Within r²SCAN+rVV10, Cu5SeS4 (P-1) is found to have an E_f of -0.27 eV/atom.
Within r²SCAN, SrLa2CuO5 (Pnnm) is found to have an E_f of -2.75 eV/atom.
Within r²SCAN, Fe6SnGe (P4/mmm) is found to have an E_f of 0.05 eV/atom.
Zr5P10O28F14 (C2/m) was studied in r²SCAN+rVV10, where its E_f equals -3.00 eV/atom.
Within r²SCAN, Sc3O5 (P1) is found to have an E_f of -3.53 eV/atom.
Within r²SCAN, TiSi (Cmcm) is found to have an E_f of -0.79 eV/atom. Experiment gives TiSi (orthorhombic, Pnma) a formation enthalpy of -39.2 kcal/mol.
Within r²SCAN, Zn2ScNbN4 (Pm) is found to have an E_f of -0.96 eV/atom.
Within r²SCAN+rVV10, Sn2RuSe6 (C2/m) (spin polarisation off) is found to have an E_f of -0.23 eV/atom.
Within r²SCAN+rVV10, ZnAl2SnO6 (C2/m) is found to have an E_f of -2.56 eV/atom.
Within r²SCAN, TaVCrB2 (I4/m) is found to have an E_f of -0.67 eV/atom.
V2ReMn (Fm-3m) was studied in r²SCAN, where its E_f equals -0.31 eV/atom.
CaZrSe3 (P6/mmm) was studied in r²SCAN, where its E_f equals -1.64 eV/atom.
Within r²SCAN, MgAl3O (P4/nmm) is found to have an E_f of -1.13 eV/atom.
FrFe2Cl7 (C2/m) was studied in r²SCAN+U, where its E_f equals -1.31 eV/atom.
SrCdS2 (P63mc) was studied in r²SCAN, where its E_f equals -1.52 eV/atom.
Li2BiIO6 (R-3) was studied in r²SCAN, where its E_f equals -1.21 eV/atom.
Within r²SCAN, Ag3HSe2O8 (P-1) is found to have an E_f of -0.57 eV/atom.
CsBaBi (F-43m) was studied in r²SCAN+rVV10, where its E_f equals -0.77 eV/atom.
Within r²SCAN, BiGaO3 (P4mm) is found to have an E_f of -1.67 eV/atom.
Within r²SCAN+U, Ti2WO6 (P4_2/mnm) is found to have an E_f of -2.84 eV/atom.
Ce2ReN3 (Immm) was studied in r²SCAN, where its E_f equals -1.33 eV/atom.
Ga2TiS4 (P-3m1) was studied in r²SCAN+rVV10, where its E_f equals -1.03 eV/atom.
Pd3Te2 (Pnn2) was studied in r²SCAN+rVV10, where its E_f equals -0.32 eV/atom.
Within r²SCAN+U, beta-Co2As2O7 is found to have an E_f of -1.42 eV/atom.
YSi5 (P-1) was studied in r²SCAN, where its E_f equals -0.27 eV/atom.
Within r²SCAN+rVV10, Ru2AgP3 (P2_1/m) is found to have an E_f of -0.48 eV/atom.
Au2TiSi (Cmcm) was studied in r²SCAN, where its E_f equals -0.37 eV/atom.
Within r²SCAN, PtAlNbO6 (Pbcn) is found to have an E_f of -2.23 eV/atom.
Within r²SCAN+U, FeScTaO5 (P4/nmm) is found to have an E_f of -2.77 eV/atom.
Within r²SCAN, Ba3BiSnO4 (P4mm) is found to have an E_f of -2.22 eV/atom.
Ho8Ir24B5 (Pm-3m) was studied in r²SCAN, where its E_f equals -0.76 eV/atom.
ScZn2Ge3 (P3m1) was studied in r²SCAN, where its E_f equals -0.27 eV/atom.